DFT results

Q: What does r²SCAN give for SrSnSi [C2/m]?
A: The density of states at the Fermi level with spin-orbit coupling is 0.14 per eV per atom.

Q: What does r²SCAN give for Rh5AuAl4 [P4/mmm, no. 123]?
A: The density of states at the Fermi level with spin-orbit coupling is 0.30 per eV per atom.

Task: estimate the r²SCAN result for CaLaPtGe2 [C2/m, no. 12].
Answer: density of states at the Fermi level with spin-orbit coupling 0.43 per eV per atom

Q: What does r²SCAN+rVV10 give for CsNaAg2Po2 [P-3m1, no. 164]?
A: The density of states at the Fermi level with spin-orbit coupling is 0.002 per eV per atom.